Computed values

1. InNaO<sub>8</sub>W<sub>2</sub> (No. 3), neutral tungsten-site vacancy (V<sub>W</sub>) (4-fold site), 24-atom cell, chemical potentials of the pure elements: DFT-LDA formation energy 12.6 eV
2. MgCu2-type Zn<sub>2</sub>Zr, molybdenum substituting for zirconium (Mo<sub>Zr</sub>), on 1 of 8 sublattice sites: DFT (PBEsol) substitution energy 0.7 eV
3. hcp Ni (No. 194), (0001) face, d<sub>slab</sub> = 14.1 Å: PET-OMat-S (machine-learned potential) surface energy 2.0 J/m²; vs experiment: Ni (Fm-3m): mean surface energy = 1.94 J/m² (at melting point, in vacuum, zero creep)
4. BiNb<sub>6</sub>Sb (No. 200): DFT (PBEsol) bulk modulus 180 GPa
5. Al<sub>2</sub>LaO<sub>6</sub>Y (No. 155), lead substituting for aluminum (Pb<sub>Al</sub>), on 1 of 8 sublattice sites: DFT-LDA net spin moment of the cell 1 μB, largest spin moment on one atom 0.473 μB
6. OZn, neutral interstitial copper (Cu<sub>i</sub>), Zn-rich case, periodic cell with 36 atoms: DFT (PBEsol) (remark: doubtful: it includes the strain energy of another functional's geometry) formation energy 2.7 eV
7. Hf<sub>3</sub>O<sub>14</sub>SnY<sub>4</sub> (No. 166): DFT-LDA (remark: doubtful: it includes the strain energy of another functional's geometry) formation energy -3.7 eV per atom
8. Ga<sub>5</sub>InSe<sub>6</sub>, 2D slab: PBE0@PBE (remark: doubtful) ionization energy 6.6 eV
9. beta-As<sub>2</sub>Mg<sub>3</sub>, tellurium substituting for arsenic (Te<sub>As</sub>), on 1 of 12 sublattice sites: DFT (PBEsol) lattice constant a 4.303 Å, lattice constant c 6.745 Å, mean distance from the doped site to its 7 nearest neighbours 2.972 Å, change in volume per atom 2.938 %
10. D03 Cu3Al (Fm-3m), Ni substituting for Cu (next to 4 Al and 4 Cu), 1 in 24: DFT (PBE) (remark: doubtful: it includes the strain energy of another functional's geometry) substitution energy -0.6 eV
11. CGeSiSn (No. 160), (11-20) face, d<sub>slab</sub> = 9.3 Å: DFT (PBEsol) work function 4.5 eV
12. NbMoSe4 (Cm), sheet, 1 layer: DFT-LDA (remark: doubtful: it includes the strain energy of another functional's geometry) formation energy -0.7 eV per atom
13. kyanite (Al<sub>2</sub>O<sub>5</sub>Si) (No. 2), neutral silicon-site vacancy (V<sub>Si</sub>) (site 1 of 2), 32 atoms/cell: DFT (PBEsol) computed widest gap near the Fermi level 4.425 eV, computed gap between filled and empty levels 0.102 eV; vs experiment: undoped Al2O5Si (kyanite, P-1): band gap = 9.4 eV (300 K, normal-incidence specular reflectance)
14. MgO, (001) face, d<sub>slab</sub> = 6.4 Å: MACE-MPA-0 (machine-learned potential) surface energy 0.8 J/m²; vs experiment: surface energy = 1.15 J/m² ((001) face, extrapolated to 0 K)
15. AsKMg (No. 186), (11-20) face, d<sub>slab</sub> = 6.7 Å: revTPSS ionization energy 3.8 eV
16. fcc Li: DFT (PBE) Poisson's ratio (Hill average) 0.318; vs experiment: Li (bcc, Im-3m): Poisson's ratio = 0.36 (298 K)
17. Cu2ZnSnS4 (I-42m), Ga substituting for Sn, 1 in 4: DFT (PBEsol) computed gap between filled and empty levels 0.000 eV
18. AgCl<sub>2</sub>Li (No. 160), (11-20) face, d<sub>slab</sub> = 4.0 Å: DFT (PBEsol) ionization energy 6.4 eV
19. NiAsSe (P213): r2SCAN meta-GGA density of states within about 0.4 eV of the Fermi level 0.478 states/eV per atom
20. C<sub>3</sub>NbTa<sub>2</sub> (No. 71), (010) face, d<sub>slab</sub> = 9.0 Å: MS2 density of states within about 0.2 eV of the Fermi level 0.323 states/eV per atom
21. ordered LiAl<sub>0.5</sub>Ga<sub>0.5</sub>O<sub>2</sub> (No. 7): r2SCAN meta-GGA energy of mixing from LiGaO2 and LiAlO2 in the Pna21 structure 2.581 meV/atom
22. KNaSe (No. 216), antimony substituting for selenium (Sb<sub>Se</sub>), on 1 of 8 sublattice sites: DFT (PBE) net spin moment of the cell 1 μB, largest spin moment on one atom 0.909 μB
23. Mg2Ga3AlO8 (Imm2), neutral Ga vacancy (6-fold site), 28-atom cell: DFT-LDA mean outward shift of the defect site's first shell of neighbours 0.143 Å, largest shift of a host atom 0.186 Å
24. Sn2SiC (R3m), neutral Li interstitial, 28-atom cell: DFT-LDA density of states within about 0.4 eV of the Fermi level 0.266 states/eV per atom